Calculations on the reaction ZrCp(NMe2)3 → Zr(C5H5)(NMe2)2* + NMe2* (dissociative adsorption) on bare β-Si3N4(0001) (in-plane supercell area of 1.50 nm²) with RPBE//r²SCAN+rVV10 (remark: not checked against measurements) yield an adsorption energy E_ads of the reactant (negative = exothermic) of -2.69 eV and a ΔE_rxn (separated reactants → product) of -1.76 eV.
With r²SCAN+rVV10, we obtain for the reaction O-SiH2(NHtBu)* + NH3 → O-SiH(NH2)(NHtBu)* + H2 (co-reactant's ligand exchange; following O-H* + SiH2(NHtBu)2 → O-SiH2(NHtBu)* + tBuNH2; the grafted Si is bonded to one O of the surface) on OH-terminated α-cristobalite SiO2(101) with 4.9 OH nm⁻² as single silanols (in-plane supercell area of 1.63 nm²) (remark: not checked against measurements) an adsorption energy E_ads of the reactant (negative = exothermic) of -0.68 eV and a net energy change from isolated reactants to isolated products of -0.79 eV.
Calculations on the reaction O-H* + SiH2(NEt2)2 → O-SiH2(NEt2)* + HNEt2 (first ligand exchange) on wurtzite ZnO(10-10) with a hydroxylated surface: terminal OH 3.0 nm⁻², bridging OH 3.0 nm⁻², H2O 3.0 nm⁻² (A = 1.34 nm² per surface cell) with RPBE//r²SCAN+rVV10 (remark: not checked against measurements) yield an E_ads before reaction (negative = bound) of 0.63 eV, an E(separated products) − E(separated reactants) of 0.56 eV and a reaction energy ΔE, separated reactants → separated products, at the most favorable site found of -0.22 eV.
With RPBE//r²SCAN+rVV10, we obtain for the etch step (*Ge)2GeBr2 + HBr(g) → (*Ge)GeBr3 + *GeH (HBr breaking the Ge-Ge back bond; once the site has reacted with 1 HBr) on Ge(100)-(2×1), with one Br on each dimer atom (1.28 nm² cell) (remark: not checked against measurements; includes the strain of a crowded layer) an adsorption energy E_ads before reaction (negative = exothermic) of 0.06 eV and a reaction energy ΔE_r (product relative to isolated reactants) of 0.71 eV.
Calculations on the etch step Cl2(g) → 2 Cl (near the surface, with no covalent bond to it), with none of the surface's bonds parted (the first reaction of Cl2 near the C-C dimer bond of (*C)2(*CH)CH) on diamond(100)-(2×1) with H on both atoms of every dimer, one each (surface area of 1.01 nm² per cell) with HSE06-D3(BJ)//r²SCAN+rVV10 with a ωB97M-V cluster correction (remark: not checked against measurements) yield an E_ads before reaction (negative = bound) of -0.21 eV.
With rev-vdW-DF2//r²SCAN+rVV10, we obtain for the etch step *Al + *NH2 + HBr(g) → *Al-Br + NH3(g) (HBr turning NH2 into NH3; once the site has reacted with 1 HBr) on (10-10) face of AlN with one F adsorbed on each topmost Al site and one H on each topmost N site (simulation cell of 0.93 nm²) (remark: not checked against measurements; the reference surface relaxed to a lower form) an adsorption energy E_ads before reaction (negative = exothermic) of -0.38 eV.
With rev-vdW-DF2//r²SCAN+rVV10, we obtain for the etch step H2O2(g) → H2O (near the surface, with no covalent bond to it) + O (on the site's neighbour Si and a further Si), with the surface's Si-Si and P-Si parted (the first reaction of H2O2 near the Si-Si back bond of (*Si)2(*SiH)SiH; doped with P; P in place of a subsurface Si, two bonds from the site) on hydrogen-passivated Si(100)-2×1 surface with one hydrogen atom on each dimer atom (simulation cell of 1.18 nm²) (remark: not checked against measurements; a state is metallic, and so sensitive to the k-mesh) an adsorption energy E_ads before reaction (negative = exothermic) of -0.30 eV.
With ωB97M-V//r²SCAN+rVV10, we obtain for the reaction Si2H6(g) + Cl* → SiH3* + SiH3Cl(g) (exchange with a surface group; the two bonds swap partners) at a surface Sn atom next to Ge on (2×1) phase of Cl-covered Ge(001) (A = 2.56 nm² per surface cell) (remark: not checked against measurements) an E_ads before reaction (negative = bound) of -0.46 eV, an E(separated products) − E(separated reactants) of -0.83 eV, an energy change from separated reactants to products still adsorbed on the surface of -1.06 eV and a product desorption energy of 0.23 eV.